Calculated properties

W11Al4 (space group P42/mnm), (001) surface
functional: DFT (r2SCAN)
work function Φ: 4.22 eV

Co2 Si2 Zr1(103) slab (space group I4/mmm, No. 139), without spin polarization
functional: DFT (r2SCAN)
work function Φ: 4.50 eV